crystal; space group; system; theory; remark; result
(Ca, Zr)-codoped w-AlN with Ca on 16.7% and Zr on 16.7% of cation sites; -; σ = 0, single SQS configuration, Al32Ca8Zr8N48; GGA-PBEsol; the same calculation in r2SCAN+rVV10 missed its lab check; "optical permittivity perpendicular to c 5.60; optical permittivity along c 5.81"
α-quartz SiO2; P3221; C on Si's site next to interstitial O, in its lowest form at each charge; HSE; not checked against measurements; "relaxation volume (charge +1, Fermi level at the valence band top) -9.5 Å³; relaxation volume (charge +1, Fermi level at the conduction band bottom) 7.4 Å³"
shorted capacitor of polar (Pca21) Hf0.5Zr0.5O2 (001) on W(110) and under Mo(110); -; 8 cation planes thick, ordered alloy, bcc W and bcc Mo strained to fit the film, abrupt single-domain model, polarization counted from cubic fluorite; RPBE on r2SCAN+rVV10 geometries; "not checked against measurements; sensitive to the k-mesh; such voltages were far off in lab checks, mostly with the wrong sign"; built-in voltage (top electron barrier minus bottom, at zero displacement field) -0.15 V
amorphous In-Ga-Zn oxide (In:Ga:Zn = 1:1:2); -; "O atom (bonded to 1 In, 1 Ga and 2 Zn; 2.29 Å from the defect) at interstitial H (charge -1; as H on metal; nearest metals Ga at 1.6 Å, Zn at 2.1 Å, Ga at 2.6 Å, Zn at 2.7 Å and Ga at 3.1 Å)"; LAK on r2SCAN geometries; "such values missed their lab check; a learned potential made the glass; usually not the lowest form at this charge"; quadrupole coupling C_Q of ¹⁷O 1.66 MHz